Simulation summary

At the r2SCAN level, TlV5Se8 (Cm) (remark: the magnetic order is undecided) shows a maximum local magnetic moment of 1.89 μ_B and a magnetization of 0.39 T.
At the r2SCAN level, the (100) surface of LiCa3Ni (Pnma) (no spin) shows a surface energy σ of 0.41 J m⁻².
According to r2SCAN+rVV10, Ti8Nb (I4/mmm) has a modulus of rigidity of 31 GPa and an E of 86 GPa.
At the r2SCAN level, Er3CuAl3Ge2 (P-62m) shows a lowest principal value of ρ_e-ph at room temperature from the r2SCAN functional of 31.46 μΩ cm.
According to r2SCAN+rVV10, Hg2Zn2TeS3 (C2) has an incompressibility of 63 GPa.
At the derived from displacements and Berry phases for the dielectric response (r2SCAN+U) level, CaLaFeSbO6 (P1) shows a mean infrared-active phonon frequency of 189 cm^-1.
According to HSE06, on the structure from r2SCAN+U, CaLaCrTiO6 (Pc) has an electronic contribution to the relative permittivity at the HSE06 level of 4.95.
At the r2SCAN level, the (101) Cu2MnAlSe4 surface (I-4) shows a surface energy σ of 0.52 J m⁻².
According to HSE06+D3, La5O2NS4 (C2/m) has a volume of 21.1 Å^3/atom.
At the r2SCAN+rVV10 level, the (212) Zr3In surface (P4/mmm) shows a WF of 3.76 eV.
At the r2SCAN level, ScRu4Ga3 (Im-3m) shows a formation enthalpy of -0.45 eV per atom.
According to r2SCAN+rVV10, ZnInON (Pca21) has a theoretical band gap E_g of 0.49 eV.